{"formula": "tetragonal Si4 Sn1", "sg": "I41/amd", "xc": "PBEsol", "elastic Debye temperature [K]": 441.9}
{"formula": "Mn5Ni", "sg": "Pmmm", "xc": "MEAM (force field)", "remark": "without LO-TO splitting", "top optical phonon [cm-1]": 248}